formula & theory & remark & valence band discontinuity ΔE$_v$ (positive if higher in PbF$_2$) [eV] & conduction band discontinuity ΔE$_c$ (positive if higher in PbF$_2$) [eV] \\
\hline
Fm-3m PbF2(111) on R-3m RbHoS2(0001) & r²SCAN+rVV10 with HSE06 band edges & 4f levels left out & -4.91 & -2.64 \\